Simulation summary

PBEsol gives CaCuGeSi<sub>2</sub> (I4mm, No. 107) (on the lattice of CaPtGeSi2) a N(E) within ~0.2 eV of E<sub>F</sub> of 0.218 states/eV per atom, an isotropically averaged Drude plasma energy of 5.424 eV, an in-plane Drude plasma frequency of 6.395 eV, a Drude plasma energy ħω_p along the c axis of 2.539 eV, a bulk resistivity × MFP, directional mean of 18.12 10⁻¹⁶ Ω m² and an in-plane ρ<sub>0</sub> × λ (⊥ c) of 13.59 10⁻¹⁶ Ω m².
HSE06 gives Cd<sub>4</sub>PbS<sub>5</sub> (I4/mmm, No. 139) a N(E) within ~0.2 eV of E<sub>F</sub> of 0.033 states/eV per atom.